First-principles data

PET-MAD-S 1.6 (machine-learned potential) predicts that Ge3Si (space group R-3m) (+1% biaxial strain in the (0001) plane) has a lowest optical phonon frequency at Γ (imaginary shown as negative) of 53.38 cm⁻¹.

PET-MAD-S 1.6 (machine-learned potential) gives W2MoO9 (space group Cmmm) a lowest optical phonon frequency at Γ (imaginary shown as negative) of -351.9 cm⁻¹.

Stillinger-Weber (force field) predicts that monoclinic HgZn3S3Te (space group Cm) has a lowest optical phonon frequency at Γ (imaginary shown as negative) of 61.28 cm⁻¹.

MACE-MPA-0 (machine-learned potential) gives tetragonal Sr2ZrRuO6 (space group I4/m) a lowest optical phonon frequency at Γ (imaginary shown as negative) of -44.69 cm⁻¹.

DFT-PBE gives rhombohedral Ga3Al2P5 (space group R3m) a lowest optical phonon frequency at Γ (imaginary shown as negative) of 57.05 cm⁻¹.

PET-MAD-S 1.6 (machine-learned potential) predicts that rhombohedral Ga4Al3As7 (space group R3m) has a lowest optical phonon frequency at Γ (imaginary shown as negative) of 35.22 cm⁻¹.

MACE-MPA-0 (machine-learned potential) gives CoCu3Al3 (space group R3m) a lowest optical phonon frequency at Γ (imaginary shown as negative) of 57.68 cm⁻¹.

GFN1-xTB (tight binding) gives GeSi2 (space group Imm2) a lowest optical phonon frequency at Γ (imaginary shown as negative) of 86.35 cm⁻¹.

DFT-PBE predicts that LaYAl2O6 (space group R32) has a lowest optical phonon frequency at Γ (imaginary shown as negative) of -83.78 cm⁻¹.

DFT-PBE predicts that tetragonal Sr2ZnN2 (space group I4/mmm) (under biaxial strain of +2% in the (001) plane, other dimensions fixed) has a lowest optical phonon frequency at Γ (imaginary shown as negative) of 107.4 cm⁻¹.

DFT-PBE predicts that tetragonal In4AsSb3 (space group P-4m2) has a lowest optical phonon frequency at Γ (imaginary shown as negative) of 37.68 cm⁻¹.

PET-OMat-S (machine-learned potential) predicts that tetragonal TiNiSi2 (space group P4/mmm) ((001)-plane biaxial strain: -1.5%) has a lowest optical phonon frequency at Γ (imaginary shown as negative) of 61.65 cm⁻¹.

MACE-MPA-0 (machine-learned potential) gives cubic Nb6GaPb (space group Pm-3) a lowest optical phonon frequency at Γ (imaginary shown as negative) of 57.20 cm⁻¹.

MACE-MPA-0 (machine-learned potential) gives Nb5SiC6 (space group P31m) a lowest optical phonon frequency at Γ (imaginary shown as negative) of 125.2 cm⁻¹.

SevenNet-0 (machine-learned potential) gives AgScF4 (space group R-3m) a lowest optical phonon frequency at Γ (imaginary shown as negative) of 69.97 cm⁻¹.

PBE+D3 gives B1 NaI (-4.5% strain along [111], no Poisson relaxation) a lowest optical phonon frequency at Γ (imaginary shown as negative) of 134.8 cm⁻¹.

CHGNet 0.3.0 (machine-learned potential) gives orthorhombic WMoO6 (space group Amm2) (under biaxial strain of +2% in the (001) plane, other dimensions fixed) a lowest optical phonon frequency at Γ (imaginary shown as negative) of -185.5 cm⁻¹.

SevenNet-l3i5 (machine-learned potential) gives NiZnSn2 (space group P-3m1) (-2% biaxial strain in the (0001) plane) a lowest optical phonon frequency at Γ (imaginary shown as negative) of 101.9 cm⁻¹.

PET-OMat-S (machine-learned potential) predicts that GaAlTe3 (space group Imma) has a lowest optical phonon frequency at Γ (imaginary shown as negative) of -144.5 cm⁻¹.

CHGNet 0.3.0 (machine-learned potential) predicts that CuGaS2 (space group P4/mmm) has a lowest optical phonon frequency at Γ (imaginary shown as negative) of -151.0 cm⁻¹.

SevenNet-l3i5 (machine-learned potential) predicts that trigonal NbTiC (space group P3m1) has a lowest optical phonon frequency at Γ (imaginary shown as negative) of 196.7 cm⁻¹.

PET-MAD-S 1.6 (machine-learned potential) predicts that Sn3S2Te (space group P-3m1) has a lowest optical phonon frequency at Γ (imaginary shown as negative) of -66.39 cm⁻¹.

DFT-PBE gives tetragonal GaAl2 (space group I4/mmm) (under 4 GPa) a lowest optical phonon frequency at Γ (imaginary shown as negative) of 98.81 cm⁻¹.

revPBE gives cubic CsO4Cl ((111)-plane biaxial strain: +2.4%) a lowest optical phonon frequency at Γ (imaginary shown as negative) of 22.33 cm⁻¹.

PET-OMat-S (machine-learned potential) predicts that NiAs-type AlP (space group P63/mmc) (under biaxial strain of +1% in the (0001) plane, other dimensions fixed) has a lowest optical phonon frequency at Γ (imaginary shown as negative) of 147.9 cm⁻¹.

CHGNet 0.3.0 (machine-learned potential) predicts that orthorhombic CaZrO2Se (space group Amm2) has a lowest optical phonon frequency at Γ (imaginary shown as negative) of -198.9 cm⁻¹.

Tersoff (force field) predicts that zincblende SiGe (+3.38% shear deformation between [110] and [001]) has a lowest optical phonon frequency at Γ (imaginary shown as negative) of 436.9 cm⁻¹.

DFT-PBE gives Ca3Ag3P2Sb (space group P-6) a lowest optical phonon frequency at Γ (imaginary shown as negative) of 60.78 cm⁻¹.

optB88-vdW predicts that hcp Fe has a lowest optical phonon frequency at Γ (imaginary shown as negative) of 249.8 cm⁻¹.

DFT-PBE predicts that orthorhombic Pb2HfTiO6 (space group Amm2) has a lowest optical phonon frequency at Γ (imaginary shown as negative) of -35.97 cm⁻¹, a mean high-frequency relative permittivity of 6.320 and a polarization-averaged long-wavelength refractive index of 2.514.

DFT-PBE predicts that rhombohedral GaAlP2 (space group R3m) ((0001)-plane biaxial strain: -1.5%) has a lowest optical phonon frequency at Γ (imaginary shown as negative) of 81.57 cm⁻¹.

DFT (LDA) gives moschelite (HgI) (space group I4/mmm) a lowest optical phonon frequency at Γ (imaginary shown as negative) of 25.88 cm⁻¹.